formula  space group  system  theory  remark  result
YHfGe  P4/nmm  -  optB86b-vdW  -  density of states within about 0.4 eV of the Fermi level 0.803 states/eV per atom
Ba5As2  C2/c  Sr-on-Ba substitution (SrBa) (4-fold site), x_Sr = 10%  PBEsol  -  density of states within about 0.4 eV of the Fermi level 0.963 states/eV per atom
SrPd3Si  C2/m  -  r2SCAN  -  density of states within about 0.4 eV of the Fermi level 0.381 states/eV per atom
Y3AuZn2AlGa2  Amm2  -  PBEsol  -  density of states within about 0.4 eV of the Fermi level 0.474 states/eV per atom; energy of mixing from Y3AuZn2Al3 and Y3AuZn2Ga3 in the P-62m structure -3.556 meV/atom
Ba2Pt3PdZn4  P-4m2  neutral Zn monovacancy (VZn) (site 3 of 3), 30-atom simulation cell  PBEsol  -  density of states within about 0.4 eV of the Fermi level 0.306 states/eV per atom
BaMgAgGe2  I-4m2  As-on-Ge substitution (AsGe), substituted fraction x = 1/10  HSE06  -  density of states within about 0.4 eV of the Fermi level 0.214 states/eV per atom
Co2Al5  P63/mmc  Sn substituting for Al (next to 6 Al and 6 Co), 1 in 20  r2SCAN  -  density of states within about 0.4 eV of the Fermi level 0.276 states/eV per atom
Mg2TiPd9  P4/mmm  -  r2SCAN+D3(BJ)  -  density of states within about 0.4 eV of the Fermi level 0.786 states/eV per atom
Ti3VMn4  P4/mmm  neutral Mn-on-vanadium antisite (Mn_V), 32-atom simulation cell  optB86b-vdW  doubtful: the average over energy may be far from the value at the Fermi level itself, and can even change the other way  density of states within about 0.4 eV of the Fermi level 0.982 states/eV per atom
NbRu3Si2  P4/mmm  Ni-on-Ru substitution (NiRu) (13-fold site), substituted fraction x = 1/12  optB88-vdW  -  density of states within about 0.4 eV of the Fermi level 0.499 states/eV per atom
MgPt2Ga  P63/mmc  -  LDA  -  density of states within about 0.4 eV of the Fermi level 0.387 states/eV per atom
C54-titanium disilicide  -  -  r2SCAN+SOC  -  density of states within about 0.4 eV of the Fermi level 0.346 states/eV per atom
Pt3S2Se2Te2  P3m1  -  r2SCAN+rVV10  doubtful  density of states within about 0.4 eV of the Fermi level 0.252 states/eV per atom
CrWB8  Pmmm  -  OFR2  -  density of states within about 0.4 eV of the Fermi level 0.130 states/eV per atom
HfZr3Al2C2  P3m1  Ge substituting for C (next to 6 Zr), 1 in 8  r2SCAN  -  density of states within about 0.4 eV of the Fermi level 0.364 states/eV per atom
Sc7Cl12  R-3  -  PBEsol  -  density of states within about 0.4 eV of the Fermi level 0.711 states/eV per atom
cubic triniobium tin  -  Cd-on-Nb substitution (CdNb), substituted fraction x = 1/24  r2SCAN  -  density of states within about 0.4 eV of the Fermi level 0.877 states/eV per atom
Mg2ScZn  F-43m  neutral Zn vacancy, 32-atom cell  HSE06  -  density of states within about 0.4 eV of the Fermi level 0.383 states/eV per atom
Pd3AgSe6  R3  Te-on-Se substitution (TeSe) (site 1 of 2), substituted fraction x = 1/24  HSE12  doubtful  density of states within about 0.4 eV of the Fermi level 0.296 states/eV per atom
Ca2IrCuN  P4/mmm  -  r2SCAN-L  -  density of states within about 0.4 eV of the Fermi level 0.364 states/eV per atom
Pt2Se3Te  P3m1  neutral Pt monovacancy (VPt) (site 2 of 4), 36-atom simulation cell  rVV10  -  density of states within about 0.4 eV of the Fermi level 0.381 states/eV per atom
body-centered cubic vanadium  -  -  TM  -  density of states within about 0.4 eV of the Fermi level 1.642 states/eV per atom
V2Mo2Ge3Si5  Amm2  Zr-on-vanadium substitution (Zr_V) (next to 3 Ge and 7 Si), substituted fraction x = 1/6  PBEsol  -  density of states within about 0.4 eV of the Fermi level 0.350 states/eV per atom
TaNb2WSe8  Pmm2  -  HSE06+D3(BJ)  -  density of states within about 0.4 eV of the Fermi level 0.402 states/eV per atom